| formula | space group | case | method | result |
|---|---|---|---|---|
| tungsten iron silicide WFe3Si2 | No. 123 | +1.5% axial strain along [100] at fixed cross-section | WC | density of states within about 0.2 eV of the Fermi level 0.541 states/eV per atom |
| YPtAs | P63mc | - | PBEsol | bulk modulus 120 GPa |